First-principles data

crystal, symmetry, system, theory, remark, formation energy [eV/atom], experiment
Ge5SnN8, F-43m, -, SevenNet-0 (machine-learned potential), -, 0.04, -
GaIn5P3As3, P3m1, -, PBEsol, -, -0.20, -
lithium aluminum diselenide, R3m, -, PBEsol, -, -0.93, -
Li2Nb3S6Te, Amm2, -, LDA, -, -1.36, -
Fe₃Ni₂, Immm, -, WC, doubtful: it includes the strain energy of another functional's geometry, 0.03, -
Hf₂V₂N₃, R3m, -, MACE-MPA-0 (machine-learned potential), -, -1.25, -
K₅NBr₂, P4/mmm, -, r2SCAN, doubtful: it includes the strain energy of another functional's geometry, -0.75, -
NaLaHf₂O₆, Fm3̄m, -, PBE, -, -3.19, -
Tl₂PBr, P4/mmm, -, PBEsol, -, -0.04, -
Hg₂Mg₂S₃Se, P3m1, -, r2SCAN, doubtful: it includes the strain energy of another functional's geometry, -0.90, -
MgGaSe2I, P2/m, -, PET-OMat-S+D3(BJ) (machine-learned potential), -, -0.62, -
WO3, Pm-3m, -, PBEsol, doubtful: it includes the strain energy of another functional's geometry, -2.16, formation enthalpy = -843 kJ/mol (ReO3 type)
Ge₂SiC, P6̄m2, -, rev-vdW-DF2, -, 1.22, -
WVSeTe₃, P3m1, -, PBE, doubtful: it includes the strain energy of another functional's geometry, -0.25, -
Hf₆VSiC₄, P6̄m2, -, r2SCAN, -, -0.83, -
Ti₂NbN₃, C2/m, ordered C2/m structure with 50% unlike-atom pairs, PBE, -, -1.47, -
hexagonal yttrium monoaluminate, P6₃/mmc, -, r2SCAN, -, -3.59, "YAlO3 (perovskite, Pnma): formation enthalpy = -1813.4 kJ/mol, or -3.7589 eV/atom (298 K)"
ZnGe₂O₅, P1̄, -, SevenNet-0 (machine-learned potential), -, -1.59, -
BeHfSi, P6₃/mmc, -, PBE, -, -0.65, -
TlSe-type InTlTe₂, -, -, PET-MAD-S 1.6 (machine-learned potential), -, -0.51, -
SrPbZr₂O₆, Amm2, -, BLYP, doubtful: it includes the strain energy of another functional's geometry, -3.07, -
Mg₃Hg₃Zn₂Se₈, Cmm2, -, LDA, -, -0.69, -
Pt3Ir5Si8, Cm, -, r2SCAN, doubtful: it includes the strain energy of another functional's geometry, -0.77, -
NbPdGe, P4/nmm, -, PBEsol, -, -0.32, -